When Ag2ZnSiS4 (Pc) is calculated with r²SCAN (remark: no self-trapped carrier was found), the self-trapping energy of the hole polaron is 0.00 eV.
When Zn4BeS5 (I-4) is calculated with r²SCAN (remark: no self-trapped carrier was found), the self-trapping energy of the hole polaron is 0.00 eV.
When cation-ordered wurtzite Zn3WN4 is calculated with r²SCAN+rVV10 (remark: no self-trapped carrier was found), the self-trapping energy of the hole polaron is 0.00 eV.
We ran r²SCAN on AgCu2AsS4 (I-42m) (remark: no self-trapped carrier was found) and found that its self-trapping energy of the hole polaron is 0.00 eV.
We ran r²SCAN on Cu2InBSe4 (I-4) (remark: no self-trapped carrier was found) and found that its self-trapping energy of the hole polaron is 0.00 eV.
When MgCdZn2O4 (Pmn21) is calculated with r²SCAN (remark: no self-trapped carrier was found), the self-trapping energy of the hole polaron is 0.00 eV.
We ran r²SCAN on MgP2 (P43212) (remark: no self-trapped carrier was found) and found that its self-trapping energy of the hole polaron is 0.00 eV.
We ran r²SCAN on Zn2SnS4 (I-42m) (remark: no self-trapped carrier was found) and found that its self-trapping energy of the hole polaron is 0.00 eV.